1,3-cyclohexadiene adsorbed on Ir(211) (chd: 1,3-cyclohexadiene) was studied in r2SCAN+rVV10//rev-vdW-DF2 (remark: the same calculation in rev-vdW-DF2 missed its lab check), where its adsorption energy (negative if bound) equals -3.89 eV and its formation energy (against CH4(g) and H2(g)) equals 3.51 eV.
the gas-phase electron-impact dissociative ionization e + ScOBr → ScBr⁺ + O + 2e was studied in B2GP-PLYP-D3(BJ)//ωB97X-D3(BJ) (remark: not checked against measurements), where its thermochemical threshold energy at 0 K equals 13.71 eV.
Within transition-state theory on rev-vdW-DF2//r2SCAN+rVV10, (cyclopentadienyl)tris(dimethylamido)hafnium adsorbed on a full inhibitor layer of trichloro(propyl)silane (bound by Si(nPr)Cl3 + H* → SiC3H7Cl2* + HCl; 2.6 per nm²) on a-Si$_3$N$_4$ surface bearing 4.3 NH$_2$ groups and 4.3 NH groups per nm² (1.16 nm² periodic slab model) (remark: not checked against measurements; one patch of a glass that a learned potential made; the slab has a lower form; with estimated vibrations) is found to have a log10 of the rate constant of molecular desorption in s⁻¹ (150 °C) of 12.2.
Within r2SCAN, an In atom (bonded to 6 O; 3.86 Å from the defect) at an O vacancy (charge 0; the missing O was bonded to 1 In and 2 Ga; nearest metals Ga at 1.4 Å, Ga at 1.6 Å, In at 2.6 Å, In at 3.8 Å and In at 3.9 Å) in amorphous InGaO_x (In/Ga = 1/1) (remark: not checked against measurements; a learned potential made the glass; with the core hole its sign may differ) is found to have an initial-state In 1s binding-energy shift (relative to its element's mean in the defect-free film) of -0.20 eV and an initial-state In 1s binding-energy shift (relative to the same atom without the defect) of -0.06 eV.
Y-site Si in cubic yttrium(III) oxide (charge +1, C2 symmetry, local vibrational mode: the highest of 4) was studied in r2SCAN (remark: its lab check passed, but had no case like this), where its isotope shift of the harmonic wavenumber (³⁰Si in place of ²⁸Si at the defect's Si) equals -12.1 cm-1.
Within RPBE on r2SCAN geometries, magnesium on the copper sublattice at the γ$_{us}$ configuration for (110) slip by 1/2[1-10] in copper (space group No. 225) (remark: not checked against measurements) is found to have a segregation energy (on the site nearest the fault plane, negative if bound) of -0.083 eV and a segregation energy (on the lowest site near the fault, negative if bound) of -0.102 eV.
The reaction O-[C2H5]* + MoCl5 → O-MoCl4* + [C2H5]Cl at a full inhibitor layer of iodoethane (bound by EtI + H* → C2H5* + HI; 4.5 per nm²) on a-Al$_2$O$_3$ slab with 7.2 surface OH per nm² (1.11 nm² slab cell, gas phase at 10 Pa) was studied in transition-state theory on r2SCAN+rVV10 (remark: not checked against measurements; from a constrained structure, not a true saddle; one patch of a glass that a learned potential made; the slab has a lower form; with estimated vibrations), where its log10 of the net rate per site in s⁻¹, ignoring competing reactions (250 °C) equals -19.0, its log10 of the net rate per site in s⁻¹, ignoring competing reactions (400 °C) equals -15.3 and its log10 of the net rate per site in s⁻¹, ignoring competing reactions (550 °C) equals -13.0.
Within rev-vdW-DF2, Si in place of one W atom in the top plane of the W(100) surface is found to have a height of Si above the clean surface's top atoms of -0.12 Å, a displacement of Si from the lattice site of 0.22 Å, a distance from Si to the nearest W of 2.61 Å, a Bader charge of Si of -0.39 e and a largest displacement of a host atom of 0.28 Å.
An O atom (bonded to 2 In and 1 Zn; 3.01 Å from the defect) at an O vacancy holding one H (charge +1; as H on metal; the missing O was bonded to 2 In and 1 Zn; nearest metals Zn at 1.8 Å, In at 2.0 Å, In at 2.3 Å, In at 3.3 Å and Zn at 3.5 Å) in amorphous In-Ga-Zn oxide (In:Ga:Zn = 2:1:3) was studied in LAK on r2SCAN geometries (remark: such values missed their lab check; a learned potential made the glass), where its quadrupole coupling C_Q of ¹⁷O equals 4.85 MHz.
Within r2SCAN+rVV10, a rutile TiO$_2$ supercell (8 formula units) containing 1 oxygen vacancy and 2 Y substituting for Ti (epitaxial (110) film at 0% biaxial strain, lowest in energy of the configurations tested, Imm2) (remark: not checked against measurements; for one orientation of the dopants) is found to have a share of O in the valence band edge of 0.99, a share of Ti in the conduction band edge of 0.93 and a share of O in the conduction band edge of 0.06.
A vacancy of Si next to interstitial H in 4H-SiC (space group P63mc) (4H polytype, charge -1, C3v symmetry) was studied in r2SCAN (remark: the ground state's spin is unsure), where its bond length H-C (at the defect) equals 1.096 Å and its net spin moment equals 2 μB.
Within r2SCAN, polar orthorhombic (Pca21) HfO2 with Zr on 50% of the cation sites (stress-free, one quasi-random Hf16Zr16O64 cell, uniform polarization reversal with the polar and spacer layers swapping roles) (remark: not checked against measurements) is found to have an energy of the reversed state relative to the start, with the dopants left in place of 0.1 meV per formula unit and a spontaneous polarization (half the charge switched along c) of 52.0 μC/cm².
An O atom (bonded to 2 In and 1 Ga at 1.89 to 2.09 Å) in amorphous In-Ga-Zn-O (In:Ga:Zn = 2:2:1) (quenched structure 2, no defects) was studied in LAK on r2SCAN geometries (remark: such values missed their lab check; a learned potential made the glass), where its quadrupole coupling C_Q of ¹⁷O equals 5.63 MHz.
Within PBEsol, O-deficient orthorhombic Pca2_1 Hf$_{0.5}$Zr$_{0.5}$O$_2$ with uncompensated vacancies on 6.25% of the O sites (unstressed, one Hf$_{16}$Zr$_{16}$O$_{60}$ special quasi-random structure, single-domain, long axis labelled 1, positive 3 along the polarization relative to the fluorite parent phase) (remark: not checked against measurements) is found to have a piezoelectric constant e33 of -2.11 C/m², a piezoelectric constant e31 of -1.20 C/m², a piezoelectric constant e32 of -1.46 C/m², a piezoelectric constant e15 of -0.19 C/m² and a piezoelectric constant e24 of 0.71 C/m².
Within r2SCAN+rVV10, wurtzite GaN with Gd on 41.7% of the cation sites (stress-free, one quasi-random Ga28Gd20N48 cell, lowest unconstrained path found for polarization reversal in 48 formula units) (remark: not checked against measurements) is found to have a switching barrier of 47.0 meV per formula unit.
Within transition-state theory on rev-vdW-DF2//r2SCAN+rVV10, the etch step (*O)2SiF2 + Cl(g) → (*O)SiClF2 + *O• (Cl• breaking the Si-O back bond, from the Si side; once the site has reacted with 1 HF) on non-crystalline SiO$_2$ with 4.1 F atoms per square nanometre (starting geometry around one Si atom: Si-F bonds of 1.56 and 1.57 Å, Si-O bonds of 1.60 and 1.60 Å, in a cell of 1.45 nm²) (remark: r2SCAN+rVV10 missed its lab check on barriers; one patch of a glass that a learned potential made; one site of one small amorphous model; semilocal DFT tends to lower or remove radicals' barriers; the surface is metastable, as it has a lower form) is found to have a log10 of the rate constant of crossing the barrier in s⁻¹ (from the adsorbed state, 25 °C) of -6.4, a log10 of the rate constant of crossing the barrier in s⁻¹ (from the adsorbed state, 250 °C) of 1.5 and a log10 of the rate constant of crossing the barrier in s⁻¹ (from the adsorbed state, 600 °C) of 5.7.
Within transition-state theory on rev-vdW-DF2//r2SCAN+rVV10, the reaction [C4H9S]* + Ru(tmm)(CO)3 → [C4H9S]Ru(tmm)(CO)2* + CO (Ru(tmm)(CO)3 = tricarbonyl(trimethylenemethane)ruthenium) at a full inhibitor layer of butanethiol (bound by BuSH → C4H9S* + ½ H2; 5.6 per nm²), less one molecule per cell, on clean TiN(100) (1.78 nm² slab cell, gas phase at 10 Pa) (remark: not checked against measurements; from a constrained structure, not a true saddle; the final products' energy is unknown; the reference layer relaxed to a lower form; with estimated vibrations) is found to have a log10 of the net rate per site in s⁻¹, ignoring competing reactions (150 °C) of -39.0, a log10 of the net rate per site in s⁻¹, ignoring competing reactions (250 °C) of -32.0 and a log10 of the net rate per site in s⁻¹, ignoring competing reactions (350 °C) of -27.2.
Randomly located hydrogen interstitial defects (H_i) in ruthenium monoaluminide (space group No. 221) (defect-to-lattice-site ratio 6.1:100, frozen ions, orientationally averaged) was studied in PBEsol + Kubo-Greenwood (remark: not checked against measurements), where its residual resistivity equals 4.4 μΩ cm and its residual resistivity per defect concentration equals 0.72 μΩ cm per % of sites.
The reaction Ru(tmm)(CO)3 → C7H5O3Ru* + H* (by C-H scission; Ru(tmm)(CO)3 = tricarbonyl(trimethylenemethane)ruthenium) at a full inhibitor layer of trimethylamine (bound by NMe3 → C3H8N* + ½ H2; 3.2 per nm²) on clean Ru(0001) surface (1.57 nm² periodic slab model) was studied in r2SCAN+rVV10 (remark: not checked against measurements), where its transition-state energy (relative to the separated reactants) equals 0.52 eV, its activation barrier (from the adsorbed state) equals 1.22 eV, its shift of the transition-state energy by the inhibitor (inhibited less uninhibited surface, each at its best site) equals 4.15 eV and its reaction energy (from the separated reactants to the adsorbed products) equals 0.01 eV.
an isolated pair of neutral Kr and Hg atoms (lowest electronic state found, relative to the separate atoms) was studied in scalar-relativistic PBE0 (remark: not checked against measurements), where its interaction energy (2.4 Å apart) equals 1.778 eV, its interaction energy (2.6 Å apart) equals 0.971 eV, its interaction energy (2.8 Å apart) equals 0.524 eV, its interaction energy (3 Å apart) equals 0.277 eV, its interaction energy (3.25 Å apart) equals 0.118 eV and its interaction energy (3.5 Å apart) equals 0.044 eV.
The reaction [C2H5O]* + MoCl5 → Cl* + [C2H5O]MoCl4 at a full inhibitor layer of ethanol (bound by EtOH + OH* → C2H5O* + H2O; 5.6 per nm²), less one molecule per cell, on native copper oxide modeled as Cu$_2$O(100) with 5.6 bridging OH nm⁻² (1.43 nm² slab cell, gas phase at 10 Pa) was studied in transition-state theory on HSE06-D3(BJ)//r2SCAN+rVV10 (remark: not checked against measurements; from a constrained structure, not a true saddle; in the adsorbed product the ligand only bridges to the surface; its electronic state is in doubt; other bonds change too; with estimated vibrations), where its log10 of the reverse rate constant in s⁻¹ (400 °C) equals 9.6.
the Mo(CO)6/H2O2 thermal ALD process for Mo on Mo(110) (doses: 10 Pa for 2 s then 100 Pa for 10 s, with 5 s purges) was studied in a mean-field microkinetic model on r2SCAN+rVV10//rev-vdW-DF2 (worse than guessing on published processes) (remark: this model missed its lab check; the model has no sink for the precursor's carbon, so any that stays limits growth; saturation is unsure, as dense layers rebuild the surface; self-limited growth, with solid MoO2 favoured), where its net Mo growth per cycle (100 °C) equals 2.6 atoms/nm².
the reaction Ta((CH3)3CN)(N(CH3)2)2(NH2)* → Ta((CH3)3CN)(N(CH3)2)2(NH)* + H* on N-terminated ε-TaN(10-11) was studied in RPBE//rev-vdW-DF2, where its activation barrier from the adsorbed reactant equals 0.51 eV.
Within r2SCAN on HSE06 geometries, an oxygen divacancy in hafnon (hafnium orthosilicate) (charge +1, spin 1/2, about C2v symmetry, nucleus: O with 1 Si at 1.63 Å and 2 Hf at 2.03 to 2.28 Å, 5.48 Å from the atom with the most spin, mean of 2 alike) (remark: in a test radical the isotropic part was over 25% off the all-electron value) is found to have an isotropic ¹⁷O hyperfine coupling a of -7.04 MHz and an axial ¹⁷O hyperfine coupling b (A∥ = a + 2b) of -0.57 MHz.